DFT (r2SCAN) run on tetragonal Ti2CN (I41/amd), B bound to the C vacancy, B adjacent to 6 Ti, counting the cost of creating the vacancy, α-rhombohedral boron as B source, pure C as sink for the removed atom (remark: not checked against measurements) finished: dissolution energy neglecting zero-point vibrations = 1.03 eV
hybrid DFT (HSE06) run on orthorhombic HfO2 (Pca21), fluorine-strontium pair (FO–SrHf), ground-state configuration in each charge state (remark: not checked against measurements) finished: minimum eigenvalue of the elastic dipole tensor P(q = -1), electron chemical potential at the VBM (positive for a defect that expands the host) = 14.3 eV, intermediate principal value of the elastic dipole tensor (positive = expansive) for charge state -1, Fermi level at the VBM = 17.0 eV, highest principal component of the elastic dipole tensor, P_max (charge state -1, Fermi level at the valence band maximum, positive for expansion of the host) = 24.2 eV